HSEsol predicts that Tl2Sn2O7 (#227) has a mean atomic volume of 12 Å3/atom.
DFT-r2SCAN gives HoCo2Si2 (#139) a mean atomic volume of 14 Å3/atom.